Simulation summary

[TASK] an O vacancy near the interface of amorphous Al2O3 on bixbyite In2O3(001), 0.1 Å into the bixbyite In2O3 from interface 2, at a site bonded to 1 Al + 2 In (remark: one site in one model; shallow levels aren't counted): q_stable (EF = E_VBM of bixbyite In2O3) = 2 e, stable defect charge at EF − E_VBM = Eg in bixbyite In2O3 = 0.00 e